Simulation summary

Task: estimate the optB88-vdW result for HfO4Zr (space group I-4m2) (+1.5% biaxial strain in the (001) plane).
Answer: mh* (harmonic average over directions) 2.134 mₑ

Task: estimate the GGA-PBEsol result for LuO8Ta2Y (space group C2) (remark: doubtful: it includes the strain energy of another functional's geometry).
Answer: ΔHf -3.37 eV atom⁻¹